| formula | case | functional | remark | overall barrier (without zero-point energy) [eV] | zero-point correction to the barrier [eV] | rate prefactor (300 °C) [s⁻¹] |
|---|---|---|---|---|---|---|
| outward hopping of F at the Si termination of ZrSi$_{2}$(021) | c shortest, b longest, 1.6 F atoms per nm², from the ground-state site at most 2.58 Å deep up to the ground-state surface site | rev-vdW-DF2 | not checked against measurements | 0.40 | -0.01 | 4.2e+12 |